intermetallic CaAu₄Sn in F4̄3m
functional: PBEsol
volume: 20 Å³ per atom

aluminum monoselenide in Fm3̄m
functional: SCAN+rVV10
density of states within about 0.2 eV of the Fermi level: 0.435 states/eV per atom
mean Fermi velocity: 8.711 10⁵ m/s

intermetallic FePt₆In in P4/mmm
functional: r²SCAN
net magnetic moment: 0.6 μB per atom

C7H8S in P21, +1.2% biaxial strain in the (010) plane
functional: r²SCAN+D3(BJ)
lattice constant a: 5.551 Å
lattice constant b: 4.757 Å
lattice constant c: 12.60 Å
density: 1.248 g/cm³
mean distance to the nearest neighbour: 1.137 Å
shortest distance from H to its first shell of neighbours: 1.082 Å

Li2MnCl4 in I-4
functional: SCAN
net magnetic moment: 0.7 μB per atom

tritin tetroxide in P2₁/c
functional: r²SCAN+rVV10
formation energy: -1.7 eV per atom

tungsten disulfide in P6̄m2, +1.5% (0001) biaxial strain
functional: HSE06+D3
strain normal to the (0001) plane: -0.430 %

Cs₄CdAs₂ (cesium cadmium arsenide) in R3̄m
functional: vdW-DF3-opt2
hole mass (harmonic mean over directions): 1.141 m_e

intermetallic TiTaRe₃ in Fmm2, external pressure of 5 GPa
functional: r²SCAN
volume: 15 Å³ per atom

intermetallic InSn₃ in I4̄2d
functional: GAM
volume: 30 Å³ per atom

TaPtTe₅ (tantalum platinum telluride) in Cmcm, +1.5% (010) biaxial strain
functional: rev-vdW-DF2
volume: 29 Å³ per atom

intermetallic AuZnGa₂ in Cmcm
functional: PET-MAD-S 1.6 (machine-learned potential)
lowest optical phonon at the zone centre (negative if imaginary): 45.41 cm⁻¹

intermetallic Cu₄Ru₂NiAl₉ in P4mm
functional: PET-OMat-S (machine-learned potential)
volume: 14 Å³ per atom

Zr₅TaGe₄ (zirconium tantalum germanide) in P4/m, -1% (001) biaxial strain
functional: PBEsol
energy relative to the unstrained cell: 3.272 meV/atom
mean in-plane stress, positive in tension: -2.761 GPa

WMoO₆ (tungsten molybdenum oxide), ultrathin sheet, in-plane strain: +0.8%, biaxial
functional: GLLB-SC
computed band gap: 3.2 eV

Hg3ZnSe2Te2 in Pmm2
functional: r²SCAN
formation energy: -0.3 eV per atom